DFT results

[r²SCAN+U] vuorelainenite (MnV2O4): theoretical direct band gap = 1.38 eV
[G0W0@r²SCAN] wolframite indium tantalate, single point on the r2SCAN geometry: theoretical direct band gap = 5.92 eV
[r²SCAN0] CsTbCdSe3 in Cmcm, #63 (remark: 4f levels left out): theoretical direct band gap = 4.07 eV [measured: band gap 2.6 eV (single crystal, (001) face)]
[HSE06+D3] antifluorite Na2S in Fm-3m: theoretical direct band gap = 3.80 eV
[B3LYP] monoclinic barium orthotitanate: theoretical direct band gap = 6.14 eV
[r²SCAN0] Tl2Te in C2/c: theoretical direct band gap = 1.75 eV
[MS2] K3Nb2AsSe11 in Cc, #9: theoretical direct band gap = 1.54 eV
[HSEsol] wurtzite copper(I) hydride: theoretical direct band gap = 2.36 eV